1. Ba₃P₂Se₈ (space group P2₁/c), V_Ba defect, site 4e at 0.42 0.52 0.33: r²SCAN+rVV10 with HSE06 band edges (remark: further charges may be stable) zero-phonon energy for electron capture at a centre of charge -1 1.36 eV, relaxation energy for electron capture in charge state -1 0.76 eV, mean phonon energy ħω for electron capture at q = -1 25 meV, classical ΔEb for nonradiative electron capture at charge -1 0.12 eV, peak emission energy Eem for electron capture at charge -1 (if radiative) 0.60 eV, PL band width W(300 K) for electron capture by the -1 state 0.48 eV
2. KBi4F13 (space group I-4), K on Bi's site: r²SCAN with HSE06 band edges (remark: further charges may be stable) zero-phonon energy for electron capture at a centre of charge -1 5.17 eV, relaxation energy for electron capture in charge state -1 2.72 eV, mean phonon energy ħω for electron capture at q = -1 44 meV, S (Huang–Rhys, lower bound) for e⁻ capture at q = -1 62.0, classical ΔEb for nonradiative electron capture at charge -1 0.55 eV, peak emission energy Eem for electron capture at charge -1 (if radiative) 2.45 eV